HISS predicts that a Ge dangling bond (backed by three Si) with added H near the interface of SiO2 on relaxed Si0.75Ge0.25(001) (0.6 Å into the Si0.75Ge0.25 from interface 2) (remark: one site in one model; shallow levels aren't counted; a lower structure may be missing) has a charge state stable throughout the band gap of Si0.75Ge0.25 of 0.00 e.

HISS predicts that a Si dangling bond (backed by two Ge and one O) with added OH near the interface of HfO2/SiO2 on Si0.75Ge0.25(001) strained to Si (0.4 Å into the Si0.75Ge0.25 from interface 4, the lower (001) face of Si0.75Ge0.25 against SiO2) (remark: one site in one model; shallow levels aren't counted; a lower structure may be missing) has a charge state stable throughout the band gap of Si0.75Ge0.25 of 0.00 e.